First-principles data

Crystal	Space group	Case	Theory	Remark	Result
Hg2CdTe3	Pm, #6	Bi-on-Cd substitution (Bi_Cd) (site 1 of 2), site fraction 1/4	SOGGA	doubtful	substitution energy E_sub 1.52 eV
Cs4TlCl5	I4	-	MACE-MPA-0 (machine-learned potential)	-	min. optical phonon freq. at Γ (imag. as negative) 31.77 cm⁻¹
InCdCsP2	C2/m, #12	-	r²SCAN+SOC	-	reciprocal of the direction-averaged inverse hole effective mass 0.784 m_0
YSc2AlO6	R3	In substituting for Al, 1 in 4	HSE06	-	computed largest gap near EF 6.142 eV; computed gap between the highest occupied and lowest unoccupied levels 6.142 eV
IrMg6	Cmcm, #63	neutral Ir-on-Mg antisite defect (Ir_Mg) (next to 2 Ir and 7 Mg), supercell size: 42 atoms, chemical potential limit: Ir-rich	mBEEF	doubtful: it includes the strain energy of another functional's geometry	E_f 0.49 eV
OsCs2Cl6	Fm-3m, #225	(111) slab, t_film = 11.7 Å	LDA	-	work function 5.10 eV
GaSc4GeC2	P-6m2, #187	(11-20) slab, t_film = 6.5 Å	HSE06	doubtful: it includes the strain energy of another functional's geometry	surface energy γ 1.46 J/m²
CaInVF6	P312	neutral H interstitial, 27-atom cell	HSE06	-	computed gap between the highest occupied and lowest unoccupied levels 0.090 eV; M_tot per cell 7 Bohr magnetons; largest on-site spin moment 2.009 Bohr magnetons
Al3Ti10Sb3	P-62m, #189	neutral Sb vacancy (V_Sb), supercell size: 32 atoms	PBEsol	-	mean density of states in a window of roughly ±0.4 eV centred on EF 1.018 states/eV per atom
NiTiHf2	P4/mmm, #123	(110) slab, t_film = 11.0 Å	PBEsol	-	surface energy γ 1.86 J/m²
Mn6CN2	P-31m, #162	neutral H in an interstitial position (H_i), vs. pure elements, 27 atoms/cell	PBEsol	-	E_f 0.07 eV
GaCuAu4	Cmmm, #65	(100) slab, t_film = 8.3 Å	vdW-DF3-opt2	-	mean density of states in a window of roughly ±0.2 eV centred on EF 0.289 states/eV per atom
Cd3Mg3S4Te2	P3m1, #156	neutral Cd vacancy (V_Cd) (next to 1 S and 3 Te), vs. pure elements, 48 atoms/cell	PBEsol+D3(BJ)	doubtful: it includes the strain energy of another functional's geometry	E_f 1.95 eV
VK2Br6	Fm-3m, #225	(111) slab, t_film = 5.9 Å	r²SCAN	doubtful: the run may have ended in a false, metastable or unconverged electronic or spin state	mean density of states in a window of roughly ±0.2 eV centred on EF 0.541 states/eV per atom; spin polarization near the Fermi level 99.95 %
Ag3SiTe4	Pmn21, #31	(010) slab, t_film = 7.6 Å	HSE03	-	mean density of states in a window of roughly ±0.2 eV centred on EF 0.278 states/eV per atom
Zn3S2Se	P31m, #157	(10-10) slab, t_film = 11.5 Å	HSE06	-	VBM depth below vacuum 6.65 eV
Mg2Mo3O8	P63mc	Ta substituting for Mo, 1 in 6	PBEsol	doubtful: this method may have relaxed the cell to another structure than the given one	unit cell dimension a 5.804 Å; c-axis lattice parameter 10.28 Å; ⟨dNN⟩ (dopant site, 6-fold coordination) 2.028 Å; relative variation of the volume per atom 0.740 %
Ga2MgGeN4	I-42m, #121	(100) slab, t_film = 6.9 Å	r²SCAN+SOC	doubtful: the gap is so narrow that the bands may be crossed or inverted	computed direct gap Eg,dir 0.255 eV
CoNb	Pnma, #62	-	PBEsol	-	mean density of states in a window of roughly ±0.4 eV centred on EF 0.822 states/eV per atom
RhCr	Cmmm, #65	(100) slab, t_film = 5.7 Å	vdW-DF-C09	-	mean density of states in a window of roughly ±0.2 eV centred on EF 1.132 states/eV per atom
Sc2C	P-3m1, #164	-	HISS	-	mean density of states in a window of roughly ±0.4 eV centred on EF 0.498 states/eV per atom
SnGe2	C2/m, #12	(001) slab, 8.2 Å slab, dangling bonds saturated with H	r²SCAN+rVV10	-	VBM depth below vacuum 4.39 eV
InAu2Th	Fm-3m, #225	(110) slab, t_film = 10.0 Å	PBEsol	-	surface energy γ 1.14 J/m²
As2S3	C2/m	-	r²SCAN+D3(BJ)	-	S–neighbour distance averaged over the 3 closest atoms 2.490 Å